First-principles data

Compound, Symmetry, System, observed, Theory, Calculated band gap [eV]
rock-salt CdS, "Fm3̄m, no. 225", -, CdS (phase not stated): band gap 2.4 eV (bulk macrocrystals), HSE, 1.2
SnGe3Se3Te, Pm, +5.4% shear strain between [100] and [010], -, HSE06@PBE, 0.6
GeSiC2, P-6m2, at 6 GPa, -, PBE+D2, 0.9
ordered Mg₀.₅Zn₀.₅O, "Pmn2₁, no. 31", pressurized to 10 GPa, "Mg0.5Zn0.5O (alloy): band gap 4.5 eV (film, metastable solid solution)", HSE06@PBE, 3.9